Simulation summary

tetragonal NaLi$_{3}$GeO$_{4}$ (space group I4$_{1}$/a) was studied in r²SCAN+SOC, where its spin splitting of the valence band equals 0.00 meV, its VB spin-splitting coefficient α equals 0.00 eV Å, its spin-orbit-induced spin splitting in the conduction band equals 0.00 meV and its conduction-band spin-splitting coefficient α equals 0.00 eV Å.

orthorhombic zinc monoantimonide (space group Pbca) was studied in r²SCAN+SOC, where its spin splitting of the valence band equals 0.00 meV, its VB spin-splitting coefficient α equals 0.00 eV Å, its spin-orbit-induced spin splitting in the conduction band equals 0.00 meV and its conduction-band spin-splitting coefficient α equals 0.00 eV Å.

Within r²SCAN+SOC, C8H6N2 (space group P212121) is found to have a spin splitting of the valence band of 0.00 meV and a spin-orbit-induced spin splitting in the conduction band of 0.00 meV.

cubic Rb$_{6}$CdBr$_{8}$ (space group Fm$\bar{3}$m) was studied in r²SCAN+SOC, where its spin splitting of the valence band equals 0.00 meV, its VB spin-splitting coefficient α equals 0.00 eV Å, its spin-orbit-induced spin splitting in the conduction band equals 0.00 meV and its conduction-band spin-splitting coefficient α equals 0.00 eV Å.

monoclinic C$_{8}$H$_{12}$N$_{6}$O$_{4}$ (space group P2$_{1}$/c) was studied in r²SCAN+SOC, where its spin splitting of the valence band equals 0.00 meV, its VB spin-splitting coefficient α equals 0.00 eV Å, its spin-orbit-induced spin splitting in the conduction band equals 0.00 meV and its conduction-band spin-splitting coefficient α equals 0.00 eV Å.

Within r²SCAN+SOC, monoclinic C$_{10}$H$_{13}$NO (space group P2$_{1}$) is found to have a spin splitting of the valence band of 0.00 meV and a spin-orbit-induced spin splitting in the conduction band of 0.00 meV.

tetragonal NaInSnF$_{6}$ (space group P4$_{2}$nm) was studied in r²SCAN+SOC, where its spin splitting of the valence band equals 1 meV and its spin-orbit-induced spin splitting in the conduction band equals 14 meV.

monoclinic CsAgYCl$_{5}$ (space group C2/c) was studied in r²SCAN+SOC, where its spin splitting of the valence band equals 0.00 meV, its VB spin-splitting coefficient α equals 0.00 eV Å, its spin-orbit-induced spin splitting in the conduction band equals 0.00 meV and its conduction-band spin-splitting coefficient α equals 0.00 eV Å.

Cs5CuPoO2 (space group P4/mmm) was studied in r²SCAN+SOC, where its spin splitting of the valence band equals 0.00 meV, its VB spin-splitting coefficient α equals 0.00 eV Å, its spin-orbit-induced spin splitting in the conduction band equals 0.00 meV and its conduction-band spin-splitting coefficient α equals 0.00 eV Å.

monoclinic K$_{5}$NaO$_{3}$ (space group C2/m) was studied in r²SCAN+SOC, where its spin splitting of the valence band equals 0.00 meV, its VB spin-splitting coefficient α equals 0.00 eV Å, its spin-orbit-induced spin splitting in the conduction band equals 0.00 meV and its conduction-band spin-splitting coefficient α equals 0.00 eV Å.

Within r²SCAN+SOC, monoclinic C$_{16}$H$_{14}$N$_{4}$S$_{2}$ (space group Pc) is found to have a spin splitting of the valence band of 0.00 meV and a spin-orbit-induced spin splitting in the conduction band of 0.00 meV.

Within r²SCAN+SOC, HfSnTe3 (space group Pnma) is found to have a spin splitting of the valence band of 0.00 meV, a VB spin-splitting coefficient α of 0.00 eV Å, a spin-orbit-induced spin splitting in the conduction band of 0.00 meV and a conduction-band spin-splitting coefficient α of 0.00 eV Å.